At the r2SCAN level, Rb2CeO3 (C2/m) (at T = 300 K) shows an intragranular κ_lat along the a axis (grain size 100 nm) of 1.5 W m⁻¹ K⁻¹, a single-grain lattice thermal conductivity κ_l (b axis, 100 nm grain) of 1.2 W m⁻¹ K⁻¹ and a lattice thermal conductivity along the c axis within a single 100 nm grain of 0.86 W m⁻¹ K⁻¹.
According to r²SCAN+rVV10, TlCu(CO3)(OH) (P63/m) has a phonon cut-off frequency ν_max of 3767 1/cm, an average phonon wavenumber of 602 1/cm, a Θ_D from the first moment of the phonon DOS of 1154 K, a widest phononic band gap of 2263 1/cm, a zero-point vibrational energy of 111.9 meV atom⁻¹ and a gravimetric heat capacity at constant volume (298 K) of 0.377 J/(g K).
According to r²SCAN+SOC, conduction-band electrons in PtOF2 (Pca21) (remark: The undoped crystal's own electrons and holes change the coefficient by 10 μV/K or more up to 10¹⁸ per cm³ at 600 K and up to 10¹⁹ at 900 K, and the second set's often at heavier doping and lower temperature too. Those values hang on the gap, and on giving electrons and holes the same relaxation time. r2SCAN usually makes a gap too narrow. HSE06 gives these bands a gap of 2.24 eV) has a S (300 K, doping 1e+18 cm⁻³) of -591 μV K⁻¹, a S (300 K, doping 1e+19 cm⁻³) of -393 μV K⁻¹, a S (300 K, doping 1e+20 cm⁻³) of -204 μV K⁻¹ and a S (300 K, doping 1e+21 cm⁻³) of -63 μV K⁻¹.
At the r2SCAN level, BaGd2PtO5 (P4/mbm) (at T = 300 K) shows a median MFP of heat-carrying phonons of 8.1 nm, a median group speed of heat-conducting phonon modes of 2.3 km s⁻¹ and a median lifetime of heat-carrying phonons of 4.6 ps.
According to r2SCAN, Rb4CuSi2O7 (P-1) has a u_rms(Si) along a at 298 K of 0.102 Å, an rms displacement u_rms of Si along [010] at T = 298 K of 0.106 Å, a root-mean-square displacement of silicon along the c axis at 298 K of 0.105 Å, a u_rms(O) along a at 298 K of 0.137 Å, an rms displacement u_rms of O along [010] at T = 298 K of 0.139 Å and a root-mean-square displacement of oxygen along the c axis at 298 K of 0.141 Å.
At the HSE06+SOC level, conduction-band electrons in cubic HfO2 (Fm-3m) shows a peak relaxation-time-normalized power factor at 300 K of 12 ×10¹⁰ W/(m K² s), a peak relaxation-time-normalized power factor at 600 K of 41 ×10¹⁰ W/(m K² s) and a peak relaxation-time-normalized power factor at 900 K of 74 ×10¹⁰ W/(m K² s).
At the r2SCAN level, Si3C (P-4m2) shows an a-axis CTE at 300 K of 2.5 ppm/°C, a thermal expansion coefficient along the b axis at 300 K of 2.5 ppm/°C and an α_c(300 K) of 4.0 ppm/°C.
At the r2SCAN level, NiInCr4Se8 (F-43m) (at T = 600 K) shows a median MFP of heat-carrying phonons of 43 nm, a median group speed of heat-conducting phonon modes of 2.2 km s⁻¹ and a median lifetime of heat-carrying phonons of 14 ps.
According to r2SCAN, Zr2RuPdSb2 (I-42d) (remark: signs depend on the cell's orientation) has a piezo coefficient d14 of 5.2 pC/N and a piezo coefficient d36 of 7.3 pC/N.
According to r²SCAN+rVV10 and r²SCAN, Ga2SiTe (I-42d) has an elastic modulus c11 of 92.4 GPa, an elastic modulus c12 of 43.3 GPa, an elastic modulus c13 of 42.3 GPa, an elastic modulus c33 of 96.1 GPa, an elastic modulus c44 of 45.0 GPa and an elastic modulus c66 of 44.8 GPa.
According to HSE06+SOC, holes in the valence band of CaAgGaF6 (P-31c) (remark: The holes are so heavy that they may hop rather than move in bands, which the calculation assumes) has a S (300 K, doping 1e+18 cm⁻³) of 796 μV K⁻¹, a S (300 K, doping 1e+19 cm⁻³) of 598 μV K⁻¹, a S (300 K, doping 1e+20 cm⁻³) of 399 μV K⁻¹ and a S (300 K, doping 1e+21 cm⁻³) of 200 μV K⁻¹.
According to r2SCAN, Ba3TiSn2O9 (P-3m1) (at T = 300 K) has a median MFP of heat-carrying phonons of 49 nm, a median group speed of heat-conducting phonon modes of 3.3 km s⁻¹ and a median lifetime of heat-carrying phonons of 15 ps.
According to r2SCAN, Ag2InAlO4 (P-3m1) has an ω_LO,max of 740 1/cm.
At the r²SCAN+rVV10 and r²SCAN level, CdSiSb2 (I-42d) shows a piezoelectric stress coefficient e_33 maximized over crystal orientation of 0.03 C m⁻², a largest longitudinal piezoelectric charge coefficient of 0.4 pC/N, a max. piezo charge constant d (shear mode) of 3.9 pC/N, an absolute value of the hydrostatic piezoelectric charge coefficient of 0.0 pC/N, a maximum longitudinal piezoelectric voltage coefficient of 2.7 mV m/N and a maximum piezoelectric coupling k² for the thickness mode of 0.0 %.
According to r²SCAN+U, FeInF6 (R-3) has a computed energy band gap of 3.85 eV.
At the r²SCAN+rVV10 level, Nb2NiSe2S4 (C2/m) shows a phonon cut-off frequency ν_max of 397 1/cm, an average phonon wavenumber of 227 1/cm, a Θ_D from the first moment of the phonon DOS of 435 K, a widest phononic band gap of 0 1/cm, a zero-point vibrational energy of 42.2 meV atom⁻¹ and a gravimetric heat capacity at constant volume (298 K) of 0.378 J/(g K).